DFT results

According to HSE06, PbCs₂Te₂ (Ibam) (+2.4% biaxial strain in (001), no Poisson relaxation) has a theoretical bandgap of 2.08 eV.
According to r2SCAN, PtRh₅ (P4/mmm) (fixed Rh₅Co cell) has a theoretical bandgap of 0.00 eV.